* tetragonal Hf4AgCu (#123): vdW-DF-cx heat of formation -0.15 eV per atom
* Sn5PbC4Ge2 (P1): rev-vdW-DF2 (remark: doubtful: it includes the strain energy of another functional's geometry) heat of formation 0.75 eV per atom